DFT results

At the PET-MAD-S 1.6 (machine-learned potential) level, KRb3F2Cl2 (Pm, No. 6) (remark: doubtful: the cell and its end members may not have kept one structure) shows an energy relative to the composition-weighted average of Rb2FCl and K2FCl in their Pma2 forms of 12.52 meV/atom.

According to DFT (PBE), K3RbF2Cl2 (Pm, No. 6) (remark: doubtful: the cell and its end members may not have kept one structure) has an energy relative to the composition-weighted average of Rb2FCl and K2FCl in their Pma2 forms of -8.640 meV/atom.